Computed values

HSE06 run on alpha-quartz silicon(IV) oxide, N_O–Al_Si complex, charge +1, spin 1/2, about C1 symmetry, nucleus: Si with 4 O at 1.58 to 1.73 Å, 2.84 Å from the atom with the most spin (remark: the isotropic part lacks core polarization) finished: isotropic ²⁹Si hyperfine parameter A_iso = 8.52 MHz, axial component b of the ²⁹Si hyperfine tensor (A∥ = a + 2b) = -0.49 MHz
PBEsol on HSE06 geometries run on elemental silicon, V_Si–Te_Si complex, charge +1, spin 1/2, about Cs symmetry, nucleus: Si with 4 Si at 2.34 to 2.38 Å, 5.94 Å from the atom with the most spin, mean of 2 alike (remark: the isotropic part lacks core polarization) finished: isotropic ²⁹Si hyperfine parameter A_iso = -12.5 MHz, axial component b of the ²⁹Si hyperfine tensor (A∥ = a + 2b) = -3.29 MHz
HSE06 run on β-Si3N4 in P63/m, Ti on Si's site next to a vacancy of N, charge 0, spin 1/2, on the N site with 3 Si at a mean 1.73 Å, about Cs symmetry, nucleus: Si with 4 N at 1.70 to 1.75 Å, 2.96 Å from the atom with the most spin, mean of 2 alike (remark: the isotropic part lacks core polarization) finished: isotropic ²⁹Si hyperfine parameter A_iso = -14.7 MHz, axial component b of the ²⁹Si hyperfine tensor (A∥ = a + 2b) = -0.86 MHz
DD-PBE0 on HSE06 geometries run on Si2N2O in Cmc21, C on N's site next to a vacancy of N, charge +3, spin 1/2, about C1 symmetry, nucleus: Si with 1 O at 1.62 Å, 2 N at 1.70 to 1.73 Å and 1 C at 1.85 Å, 1.85 Å from the atom with the most spin (remark: the isotropic part lacks core polarization) finished: isotropic ²⁹Si hyperfine parameter A_iso = 30.3 MHz, axial component b of the ²⁹Si hyperfine tensor (A∥ = a + 2b) = -0.52 MHz
PBEsol on HSE06 geometries run on 4H-SiC in P63mc, Ti on Si's site next to a vacancy of Si, 4H polytype, charge -3, spin 1/2, on the hexagonal site of Si and the quasi-cubic site of Si, about C1 symmetry, nucleus: Si with 4 C at 1.83 to 1.90 Å, 1.83 Å from the atom with the most spin (remark: the isotropic part lacks core polarization) finished: isotropic ²⁹Si hyperfine parameter A_iso = 20.7 MHz, axial component b of the ²⁹Si hyperfine tensor (A∥ = a + 2b) = 0.30 MHz
DD-PBE0 on HSE06 geometries run on zinc-blende SiGe in F-43m, vacancy of Ge next to a vacancy of Si, an ordered alloy, charge -3, spin 1/2, about C1 symmetry, nucleus: Si with 3 Ge at 2.41 to 2.51 Å, 5.55 Å from the atom with the most spin (remark: sensitive to the k-mesh; rough, as it's sensitive to the k-mesh; the isotropic part lacks core polarization) finished: isotropic ²⁹Si hyperfine parameter A_iso = 21.7 MHz, axial component b of the ²⁹Si hyperfine tensor (A∥ = a + 2b) = -0.47 MHz